Cleavage through a sheet of B on Si sites in the (001) plane of MoSi2 (I4/mmm) (C11b structure, 2.44 B per nm² or 1 per 4 primitive cells of the plane, neutral cell, cut between atomic planes 1.33 Å apart, with Si outermost on both sides) was studied in RPBE on rescaled r2SCAN geometries (remark: not checked against measurements; may be of another magnetic state), where its change in the relaxed work of separation per B atom (its segregation energy from the crystal to the new surface, negative if it embrittles) equals -1.07 eV, its relative change in the relaxed work of separation (from the pure crystal's) equals -9.4 % and its relaxed work of separation (both faces together) equals 3.94 J/m².